Calculated properties

Formula & Space group & Case & Theory & Remark & Result \\
\hline
4H-silicon carbide & - & F at an interstitial site paired with Si-site vanadium, 4H polytype, charge +1, Cs symmetry, atom: the defect's F, with 1 C and 1 V as neighbours & PBEsol at r2SCAN's lattice & further local modes may be missing & highest single-atom vibrational wavenumber with all other atoms frozen 738 cm⁻¹ \\
diamond cubic Si & Fd-3m & B on Si's site next to Bi on Si's site, charge 0, C3v symmetry, atom: the defect's B, with 3 Si and 1 Bi as neighbours & r2SCAN & - & highest single-atom vibrational wavenumber with all other atoms frozen 595 cm⁻¹; Einstein wavenumber along the intermediate principal axis (all other atoms fixed) 594 cm⁻¹; lowest vibrational wavenumber from the single-atom partial Hessian (all other atoms frozen) 469 cm⁻¹ \\
α-quartz silica & - & O-As pair (O_i–As_Si), charge 0, C1 symmetry, atom: the defect's O, with 1 As and 3 O as neighbours & r2SCAN & - & highest single-atom vibrational wavenumber with all other atoms frozen 705 cm⁻¹; Einstein wavenumber along the intermediate principal axis (all other atoms fixed) 293 cm⁻¹; lowest vibrational wavenumber from the single-atom partial Hessian (all other atoms frozen) 179 cm⁻¹ \\
monoclinic hafnium oxide & No. 14 & Sr-C pair (Sr_Hf–C_O), charge +4, at a 3-fold site of O, C1 symmetry, atom: the defect's C, with 3 O and 1 Hf as neighbours & r2SCAN & - & highest single-atom vibrational wavenumber with all other atoms frozen 1304 cm⁻¹; Einstein wavenumber along the intermediate principal axis (all other atoms fixed) 1225 cm⁻¹; lowest vibrational wavenumber from the single-atom partial Hessian (all other atoms frozen) 754 cm⁻¹ \\